Computed values

Crystal  Symmetry  Case  Method  Remark  Result  observed
yttrium vanadate  I41/amd  cadmium replacing yttrium, with 25% cadmium  PBE+U  doubtful  M_tot per cell 0.995 μ_B  -
GeSi3  C2/m  (100) surface, 12.7 Å film, hydrogen-capped  GGA-PBE  -  valence band maximum below the vacuum level 4.70 eV  -
ordered Si0.75Ge0.25O2  C2  neutral oxygen monovacancy (site 2 of 4), supercell of 24 atoms  GGA-PBE  -  mean radial shift ⟨Δr⟩ of the defect's first neighbours (negative if inward) -0.316 Å  -
NaTlGa2Te4  I422  -  GGA-PBEsol  -  longitudinal sound speed in the polycrystalline material 2.750 km/s; speed of sound (shear waves, polycrystal) 1.570 km/s; Debye temperature from elastic constants 170.1 K  -
W2Mo  I4/mmm  (0 0 1) slab, film 9.4 angstroms in thickness  r²SCAN  -  work function φ 4.11 eV  -
ordered Hf0.5Zr0.5O2  P21  neutral oxygen interstitial, 24-atom supercell, referenced to the pure elements  GGA-PBE  -  E_f 1.63 eV  -
Tl2InGaSe4  I-42m  -  r²SCAN  -  computed bandgap 0.97 eV  -
Ni3Al4  C2/m  (0 0 1) slab, film 13.7 angstroms in thickness  GGA-PBE  -  work function φ 4.39 eV  -
germanium carbide  P-6m2  2D slab, 3L  rSCAN  -  computed E_g^dir 1.731 eV  -
ordered TaW1.5Mo0.5  Cmm2  (0 1 0) slab, film 4.5 angstroms in thickness  GGA-PBEsol  -  N(E) within ~0.2 eV of E_F 1.101 states/eV per atom  -
BaAg2SnS4  I222  (0 0 1) slab, film 4.2 angstroms in thickness  PBEsol+D3(BJ)  -  valence band maximum below the vacuum level 5.69 eV  -
ordered Ga0.4Al0.6P0.4As0.6  Imm2  (1 0 0) slab, film 4.0 angstroms in thickness  TPSS  doubtful: it includes the strain energy of another functional's geometry  surface energy γ 0.58 J m⁻²  -
BiSb5Se3Te6  Cm  neutral tellurium monovacancy (site 5 of 6), 45-atom supercell, referenced to the pure elements  r²SCAN+D3(BJ)  -  E_f 1.70 eV  -
bismuth sulphide  R-3m  2D slab, layer count 1  DFT-LDA  -  computed E_g^dir 1.384 eV  Bi2S3 (Pnma): smallest direct gap 1.7 eV (electrodeposited film)
CoFe  Cmmm  (0 1 0) slab, film 16.1 angstroms in thickness  RPBE  doubtful: it includes the strain energy of another functional's geometry  surface energy γ 2.25 J m⁻²  -
BaS2  C2/c  (010) surface, 4.8 Å film  PBE+D4  -  valence band maximum below the vacuum level 5.28 eV  -
ordered Sn0.125Si0.875  Amm2  neutral silicon on the tin site, supercell of 32 atoms, under tin-rich conditions  DFT-LDA  doubtful: it includes the strain energy of another functional's geometry  E_f -0.66 eV  -
ordered Mg0.6Zn0.4O  C2/m  neutral oxygen monovacancy (next to 2 Mg and 4 Zn), 30-atom supercell, referenced to the pure elements  GGA-PBE  -  E_f 4.69 eV  -
In3Al2GaN6  Cm  (0 1 0) slab, film 14.9 angstroms in thickness  PBE0@PBE  -  computed bandgap 2.42 eV  -
NbWAl6  P4/mmm  neutral niobium on the aluminum site (next to 8 Al, 2 Nb and 2 W), supercell of 32 atoms  GGA-PBEsol  -  N(E) within ~0.4 eV of E_F 0.407 states/eV per atom  -
InGaAlP3  P3m1  neutral phosphorus monovacancy (next to 1 Al and 3 Ga), 24-atom supercell, referenced to the pure elements  PET-OMat-S (machine-learned potential)  -  E_f 3.21 eV  -
BN  -  sheet  GGA-PBEsol  -  valence band maximum below the vacuum level 5.90 eV  -
ordered Mg0.25Zn0.75O  Amm2  neutral magnesium monovacancy, 32-atom supercell, referenced to the pure elements  GGA-PBEsol  -  E_f 8.14 eV  -
4H-SnS2  P63mc  sheet, 1 layer  HSE06@PBE  -  computed E_g^dir 2.676 eV  bulk SnS2 (CdI2 type (C6), P-3m1): smallest direct gap 2.88 eV (direct transition, optical absorption)
Li2AuAlAs2  R3m  (11-20) surface, 4.3 Å film  GGA-PBEsol  -  computed bandgap 1.77 eV  -
HgSiN2  R3m  gallium replacing silicon, 1/7 substitution  PET-OMat-S (machine-learned potential)  -  substitution energy 0.66 eV  -
wurtzite BP  P63mc  (10-10) surface, 5.5 Å film  GGA-PBEsol  -  conduction band minimum below the vacuum level 4.59 eV  -
BiSbI6  R3  2D slab, layer count 1  MACE-MPA-0+D3(BJ) (machine-learned potential)  -  cleavage energy 0.20 J m⁻²  -
ordered Ti2TaMo0.5W0.5Si4  Amm2  -  r²SCAN  -  density 7.346 g/cc; average nearest-neighbor distance 2.612 Å; a-axis length 8.106 Å; b lattice parameter 6.068 Å; lattice constant c 9.723 Å; average distance between Mo and its 12 nearest neighbours 2.762 Å  -
gallium monotelluride  P-3m1  silicon replacing gallium, 1/18 substitution  SevenNet-l3i5 (machine-learned potential)  -  substitution energy 0.87 eV  -
ordered Sc0.5Al0.5N  P4/mmm  (1 1 0) slab, film 8.7 angstroms in thickness  GGA-PBEsol  -  computed bandgap 1.32 eV  -
MgSnCTe  R3m  (11-20) slab, film 5.8 angstroms in thickness  GGA-PBE  -  conduction band minimum below the vacuum level 4.15 eV  -